Calculated properties

At the level of a mean-field microkinetic model on rev-vdW-DF2 (worse than guessing on published processes), the thermal W ALD recipe on W(110) with WOF4 dosed first and AlH3(N(CH3)3) second (doses: 10 Pa for 2 s then 100 Pa for 10 s, with 5 s purges) (remark: this model missed its lab check; saturation is unsure, as dense layers rebuild the surface; by-products leave only because the model's crowding weakens their binding; the cycles deposit an excess of the co-reactant's metal, off the film's composition, with solid C favoured; the co-reactant alone keeps depositing its own metal; the outcome rests on a by-product's vapour pressure, which is very unsure) shows a net growth per cycle (GPC) of W at 400 °C of 6.9 atoms/nm².
According to binary-encounter-Bethe (BEB) theory on G0W0 levels//ωB97X-D3(BJ), gaseous SiBr(NMe2) (name: bromo(dimethylamido)silicon) (remark: not checked against measurements) has a Maxwell-averaged electron ionisation rate coefficient ⟨σv⟩ at Te = 2 eV of 6.5e-16 m³/s, a Maxwell-averaged electron ionisation rate coefficient ⟨σv⟩ at Te = 3 eV of 4.7e-15 m³/s, a Maxwell-averaged electron ionisation rate coefficient ⟨σv⟩ at Te = 5 eV of 2.7e-14 m³/s and a Maxwell-averaged electron ionisation rate coefficient ⟨σv⟩ at Te = 10 eV of 1.3e-13 m³/s.
At the RPBE//r2SCAN+rVV10 level, the reaction O-H* + AlBr3 → O-AlBr2* + HBr (first ligand exchange) on (-111) surface of monoclinic HfO2, hydroxylated with 2.3 terminal and 2.3 bridging OH per nm² (lateral cell size 1.31 nm²) (remark: not checked against measurements; other bonds change too) shows a reaction energy with reactants and products at infinite separation of -0.75 eV.
At the HSE06 ΔSCF on r2SCAN geometries level, an In atom (neighbours O at 2.01, 2.01, 2.05 and 2.08 Å; nearest metal In at 3.06 Å; 2.52 Å from the defect) at an O vacancy (charge +2; the missing O was bonded to 4 In; nearest metals In at 2.4 Å, In at 2.5 Å, In at 2.5 Å, In at 2.7 Å and Zn at 3.5 Å) in a-InZnO (In:Zn = 2:1) (remark: not checked against measurements; a learned potential made the glass; without the cell's charged background, about 0.2 eV higher per unit of positive charge) shows an EB(In 3d) − ⟨EB(In 3d, defect-free film)⟩ of 0.08 eV.